Computed values

We ran r2SCAN-D4//PBE0-D3(BJ) on the gas-phase reaction RhCl(cod) + NH3 → Rh(NH2)(cod) + HCl (cod: 1,5-cyclooctadiene) (remark: not checked against measurements) and found that its molar enthalpy of reaction, Δ_rH_m, at 298 K is 126.6 kJ mol⁻¹.
We ran ωB97M-V//PBE0-D3(BJ) on the gas-phase reaction InH2Ph → InH + C6H6 (remark: not checked against measurements) and found that its molar enthalpy of reaction, Δ_rH_m, at 298 K is -10.3 kJ mol⁻¹, its ΔG<sub>rxn</sub> at 298 K and 1 bar is -45 kJ mol⁻¹, its ΔG<sub>rxn</sub> at 500 K and 1 bar is -68 kJ mol⁻¹ and its ΔG<sub>rxn</sub> at 700 K and 1 bar is -90 kJ mol⁻¹.